| Formula | Space group | Case | Method | Angle between the c axis and the displacement of the defect Be atom [deg] |
|---|---|---|---|---|
| wurtzite GaN | P63mc | Be on Ga's site next to interstitial H, charge 0, C3v symmetry, local vibrational mode: the 4th highest of 5, in a phonon gap | r2SCAN | 1 |